{"formula": "SrZn2Si2N", "sg": "Fmmm", "xc": "HISS", "atomic volume [Å³/atom]": 17.2}
{"formula": "SnHfF6", "sg": "Fm-3m", "xc": "PET-MAD-S 1.6 (machine-learned potential)", "lowest optical phonon frequency at Γ (imaginary shown as negative) [cm^-1]": 20.64}
{"formula": "LiCo2P2", "sg": "I4/mmm", "xc": "r2SCAN", "density ρ [g/cm³]": 5.072, "avg. NN distance rNN [Å]": 2.303, "unit cell dimension a [Å]": 3.641, "lattice parameter c [Å]": 9.225, "average distance from the Li site to its 16 nearest neighbors [Å]": 2.871}
{"formula": "Nb2Os", "sg": "P-3m1", "xc": "HSE12s", "remark": "without LO-TO splitting", "highest phonon wavenumber at q = 0 (without LO–TO splitting) [cm^-1]": 264}
{"formula": "Hf3TaCN3", "sg": "Immm", "xc": "PET-MAD-S 1.6 (machine-learned potential)", "enthalpy of formation [eV/atom]": -1.57}
{"formula": "IrRuO4", "sg": "Cmmm", "case": "1 + 1 superlattice", "xc": "PBEsol+DMFT", "largest paramagnetic-state d-shell local moment at long times [Bohr magnetons]": 0.356, "maximum short-time (τ = 0) d-shell moment [Bohr magnetons]": 1.504, "quasiparticle mass enhancement": 1.263}
{"formula": "BeAg2GeSe4", "sg": "I-4", "xc": "HSE06", "calculated direct gap Eg,dir [eV]": 1.735, "mh* (harmonic average over directions) [mₑ]": 0.376}
{"formula": "HfSeTe", "sg": "P3m1", "xc": "LDA (VWN)", "calculated band gap [eV]": 0.00}
{"formula": "Mg2Au3Zn3", "sg": "Amm2", "xc": "PET-MAD-S 1.6 (machine-learned potential)", "isotropic shear modulus μ (Hill approximation) [GPa]": 29.05, "VRH Young's modulus [GPa]": 78.22, "ν_VRH": 0.346, "polycrystalline P-wave velocity [km s⁻¹]": 3.456, "vt (polycrystal) [km s⁻¹]": 1.677, "θD from elastic constants [K]": 219.1}
{"formula": "ScNi4Au", "sg": "F-43m", "case": "+3.6% uniaxial strain along [111]", "xc": "SOGGA", "lowest optical phonon frequency at Γ (imaginary shown as negative) [cm^-1]": 107.8}
{"formula": "ScGa2N3", "sg": "Imm2", "case": "on the lattice of ScIn2N3", "xc": "SCAN0", "calculated direct gap Eg,dir [eV]": 3.281}
{"formula": "La3GaO6", "sg": "Cmc21", "case": "at 12 GPa", "xc": "HSE06+BSE", "refractive index at λ = 589 nm from the Bethe–Salpeter equation": 2.076}
{"formula": "ZrAu5Sb", "sg": "P4/mmm", "xc": "PET-MAD-S 1.6 (machine-learned potential)", "atomic volume [Å³/atom]": 20.7}
{"formula": "Ba3MgSe4", "sg": "Pm-3m", "xc": "BLYP", "remark": "doubtful: it includes the strain energy of another functional's geometry", "ΔH_mix relative to MgSe (Fm-3m) and BaSe (Fm-3m) [meV/atom]": 169.2}
{"formula": "Sc7Ti", "sg": "P-6m2", "xc": "r2SCAN", "enthalpy of formation [eV/atom]": 0.05}
{"formula": "TiMo3S4Te4", "sg": "P3m1", "xc": "r2SCAN", "DOS within ~0.4 eV of EF [states/eV per atom]": 0.321}
{"formula": "Hf3TiIn", "sg": "Imm2", "case": "+3% uniaxial strain along [100]", "xc": "PBEsol", "atomic volume [Å³/atom]": 20.6}
{"formula": "RbIr2As2", "sg": "I4/mmm", "xc": "HSE06", "remark": "without LO-TO splitting", "highest phonon wavenumber at q = 0 (without LO–TO splitting) [cm^-1]": 268}
{"formula": "NaCuC2", "sg": "P4/mmm", "case": "+1% uniaxial strain along [100], other dimensions held", "xc": "PBEsol", "remark": "doubtful", "average ε∞": 4.839, "direction-averaged n(0)": 2.200}
{"formula": "AlVO4", "sg": "Cmcm", "xc": "SevenNet-0+D3(BJ) (machine-learned potential)", "incompressibility [GPa]": 101}
{"formula": "AuAg4", "sg": "I4/m", "case": "at 10 GPa", "xc": "PBEsol", "lowest optical phonon frequency at Γ (imaginary shown as negative) [cm^-1]": 109.4}
{"formula": "In4NAs2P", "sg": "P3m1", "xc": "HISS", "calculated band gap [eV]": 0.00}
{"formula": "SrCdO2", "sg": "Pnma", "xc": "PBEsol", "remark": "doubtful", "static dielectric constant": 16.4}
{"formula": "BaLuCu2Ge2", "sg": "P-3m1", "xc": "PBEsol", "DOS within ~0.2 eV of EF [states/eV per atom]": 0.420, "isotropic shear modulus μ (Hill approximation) [GPa]": 44.50, "VRH Young's modulus [GPa]": 110.5, "second-order elastic constant C11 [GPa]": 157.6, "second-order elastic constant C12 [GPa]": 36.47, "second-order elastic constant C13 [GPa]": 39.89}